| Formula | System | Method | Remark | Result |
|---|---|---|---|---|
| indium gallium oxide (amorphous, 2 In per 1 Ga) | O atom (neighbours Ga at 1.89 Å (which has 4 O), In at 2.07 Å (4 O), In at 2.13 Å (5 O); 2.08 Å from the defect) at an O vacancy holding one H (charge +1; as H on metal; the missing O was bonded to 3 In and 1 Ga; nearest metals In at 2.1 Å, Ga at 2.1 Å, In at 2.4 Å, In at 2.6 Å and In at 3.3 Å) | r²SCAN | not checked against measurements; a learned potential made the glass; without the cell's charged background, about 0.2 eV higher per unit of positive charge; with the core hole its sign may differ | initial-state O 1s binding-energy shift (relative to its element's mean in the defect-free film) 0.43 eV; initial-state O 1s binding-energy shift (relative to the same atom without the defect) 0.68 eV |
| In-Ga-Zn oxide (amorphous, 10:1:1 metal atomic ratio) | O atom (bonded to 3 In and 1 Ga; to 3 In without the defect; 3.56 Å from the defect) at interstitial H (charge -1; as a hydroxyl; nearest metals In at 2.4 Å, In at 2.5 Å, In at 2.6 Å, In at 2.7 Å and In at 2.9 Å) | r²SCAN | not checked against measurements; a learned potential made the glass; the structure isn't a minimum in HSE06; it may ionize in a larger cell; metals trap two of the electrons, and in HSE06 such forms are almost never as stable as charge +1; includes a lasting rearrangement of the glass; without the cell's charged background, about 0.2 eV higher per unit of positive charge; with the core hole its sign may differ | initial-state O 1s binding-energy shift (relative to its element's mean in the defect-free film) 0.04 eV; initial-state O 1s binding-energy shift (relative to the same atom without the defect) 0.08 eV |
| amorphous In-Ga-Zn oxide (In:Ga:Zn = 4:1:1) | O atom (bonded to 4 In; to 3 In without the defect; 2.35 Å from the defect) at interstitial H (charge -1; as a hydroxyl; nearest metals In at 2.4 Å, In at 2.5 Å, In at 2.8 Å, In at 2.9 Å and In at 2.9 Å) | r²SCAN | not checked against measurements; a learned potential made the glass; it may ionize in a larger cell; metals trap two of the electrons, and in HSE06 such forms are almost never as stable as charge +1; includes a lasting rearrangement of the glass; without the cell's charged background, about 0.2 eV higher per unit of positive charge; with the core hole its sign may differ | initial-state O 1s binding-energy shift (relative to its element's mean in the defect-free film) -0.40 eV; initial-state O 1s binding-energy shift (relative to the same atom without the defect) 0.06 eV |
| In-Ga-Zn oxide (amorphous, 2:1:1 metal atomic ratio) | O atom (bonded to 1 In, 1 Ga and 1 Zn; to 1 In, 2 Ga and 1 Zn without the defect; 1.59 Å from the defect) at interstitial H (charge +1; as a hydroxyl; nearest metals Ga at 2.5 Å, Zn at 2.6 Å, In at 2.7 Å, Zn at 2.8 Å and In at 3.0 Å) | r²SCAN | not checked against measurements; a learned potential made the glass; includes a lasting rearrangement of the glass; without the cell's charged background, about 0.2 eV higher per unit of positive charge; with the core hole its sign may differ | initial-state O 1s binding-energy shift (relative to its element's mean in the defect-free film) -0.08 eV; initial-state O 1s binding-energy shift (relative to the same atom without the defect) 0.05 eV |
| In-Ga-Zn oxide (amorphous, 2:1:2 metal atomic ratio) | O atom (bonded to 1 In and 2 Zn; to 2 In and 1 Zn without the defect; 2.83 Å from the defect) at an O vacancy holding two H (charge 0; as two H on metals; the missing O was bonded to 1 In, 1 Ga and 2 Zn; nearest metals Zn at 2.0 Å, Zn at 2.0 Å, Ga at 2.5 Å, In at 2.8 Å and Zn at 3.1 Å) | r²SCAN | not checked against measurements; a learned potential made the glass; includes a lasting rearrangement of the glass; with the core hole its sign may differ | initial-state O 1s binding-energy shift (relative to its element's mean in the defect-free film) -0.09 eV; initial-state O 1s binding-energy shift (relative to the same atom without the defect) -0.09 eV |
| In-Ga-Zn oxide (amorphous, 3:1:2 metal atomic ratio) | O atom (bonded to 1 In and 3 Zn; 3.39 Å from the defect) at an O vacancy holding one H (charge +1; as H on metal; the missing O was bonded to 1 In, 1 Ga and 2 Zn; nearest metals Zn at 2.0 Å, Zn at 2.0 Å, In at 2.5 Å, Ga at 2.9 Å and Ga at 3.2 Å) | r²SCAN | not checked against measurements; a learned potential made the glass; without the cell's charged background, about 0.2 eV higher per unit of positive charge; with the core hole its sign may differ | initial-state O 1s binding-energy shift (relative to its element's mean in the defect-free film) 0.04 eV; initial-state O 1s binding-energy shift (relative to the same atom without the defect) 0.02 eV |
| InGaZnO4 quenched into the amorphous state at 270 K ps⁻¹ | O atom (bonded to 2 In and 1 Ga; 3.96 Å from the defect) at interstitial H (charge -1; as H on metal; nearest metals In at 1.8 Å, Zn at 2.0 Å, Zn at 2.5 Å, Ga at 3.2 Å and Zn at 3.2 Å) | r²SCAN | not checked against measurements; a learned potential made the glass; usually not the lowest form at this charge; includes a lasting rearrangement of the glass; without the cell's charged background, about 0.2 eV higher per unit of positive charge; with the core hole its sign may differ | initial-state O 1s binding-energy shift (relative to its element's mean in the defect-free film) 0.05 eV; initial-state O 1s binding-energy shift (relative to the same atom without the defect) -0.05 eV |
| In-Ga-Zn oxide (amorphous, 1:4:1 metal atomic ratio) | O atom (neighbours Ga at 1.83 Å (which has 4 O), Ga at 1.92 Å (5 O), Ga at 1.98 Å (5 O)), defect-free, quenched sample 1 | r²SCAN | not checked against measurements; a learned potential made the glass | initial-state O 1s binding-energy shift (relative to its element's mean in the defect-free film) -0.34 eV |